DFT results

With r2SCAN+rVV10, we obtain for C8H10MnN12 [No. 2] (remark: without LO-TO splitting) a highest zone-center phonon of 3526 cm-1.
Calculations on ordered Ga0.25Al0.75N [No. 31] with r2SCAN yield a band gap's slope at 300 K of -0.45 meV/K, a band gap's zero point shift of -395 meV, a band gap's shift at 300 K of -459 meV, a band gap's change from 0 to 300 K of -64 meV and a mean electronic permittivity of 4.50.
With r2SCAN+SOC, we obtain for n-type conduction in BeZnSe2 [No. 115] a highest power factor over relaxation time (300 K) of 12 ×10¹⁰ W/(m K² s), a highest power factor over relaxation time (600 K) of 43 ×10¹⁰ W/(m K² s) and a highest power factor over relaxation time (900 K) of 86 ×10¹⁰ W/(m K² s).
With HSE06+SOC, we obtain for electrons in Sr2CaUO6 [P21/c] (remark: The electrons are so heavy that they may hop rather than move in bands, which the calculation assumes) a highest power factor over relaxation time (300 K) of 0.63 ×10¹⁰ W/(m K² s), a highest power factor over relaxation time (600 K) of 0.35 ×10¹⁰ W/(m K² s) and a highest power factor over relaxation time (900 K) of 0.24 ×10¹⁰ W/(m K² s).